Computed values

Crystal; Symmetry; Case; Functional; Result
VCrSe2; C2/m; uniaxial [010] strain of +2.4%; PBE; "longest distance from Cr to its first shell of neighbours 2.976 Å; mean transverse strain -0.696 %"
Cr2AlB2; Cmmm; under biaxial strain of +0.5% in the (100) plane; PBEsol; "longest distance from Cr to its first shell of neighbours 2.174 Å; strain normal to the (100) plane -0.219 %"
MoCrSb4; P2; under biaxial strain of -2% in the (010) plane; PBE; "longest distance from Cr to its first shell of neighbours 2.700 Å; strain normal to the (010) plane 1.667 %"
V3CrO8; Cmmm; under biaxial strain of +1% in the (001) plane; PBEsol; "longest distance from Cr to its first shell of neighbours 1.934 Å; strain normal to the (001) plane -0.781 %"
HCrO2; Pm; uniaxial [001] strain of +1.2%; PBEsol; "longest distance from Cr to its first shell of neighbours 1.992 Å; mean transverse strain -0.336 %"
CsCrP2Te7; C2; uniaxial [100] strain of +1%; PBE; "longest distance from Cr to its first shell of neighbours 2.758 Å; mean transverse strain -0.360 %"
Cr2VTe4; C2/m; under biaxial strain of -3% in the (001) plane; PBEsol; "longest distance from Cr to its first shell of neighbours 2.932 Å; strain normal to the (001) plane 1.626 %"
KFeCr2O8; C2/m; under biaxial strain of +1% in the (001) plane; PBE; "longest distance from Cr to its first shell of neighbours 1.685 Å; strain normal to the (001) plane -0.867 %"
KLaCrO3; C2; under biaxial strain of +2.4% in the (001) plane; PBEsol; "longest distance from Cr to its first shell of neighbours 2.013 Å; strain normal to the (001) plane -0.972 %"
ReCrO4; Immm; uniaxial [001] strain of +0.75%; PBE; "longest distance from Cr to its first shell of neighbours 2.122 Å; mean transverse strain -0.115 %"
Cr2PI; Pmn2_1; -; PBE; longest distance from Cr to its first shell of neighbours 2.461 Å
V2CrTa3C6; C2/m; under biaxial strain of +0.8% in the (100) plane; PBEsol; "longest distance from Cr to its first shell of neighbours 2.116 Å; strain normal to the (100) plane -0.448 %"
YCr5Fe7; Imm2; under biaxial strain of -2% in the (001) plane; PBEsol; "longest distance from Cr to its first shell of neighbours 2.576 Å; strain normal to the (001) plane 1.441 %"
Mo5Cr2; Fmmm; +1% biaxial strain in the (001) plane; PBEsol; "longest distance from Cr to its first shell of neighbours 3.103 Å; strain normal to the (001) plane -0.970 %"
MoCr2Si6; C222; under biaxial strain of +1% in the (010) plane; PBEsol; "longest distance from Cr to its first shell of neighbours 2.611 Å; strain normal to the (010) plane -0.436 %"
CrNbS4; Cmmm; under biaxial strain of -2.25% in the (001) plane; PBEsol; "longest distance from Cr to its first shell of neighbours 2.300 Å; strain normal to the (001) plane 2.107 %"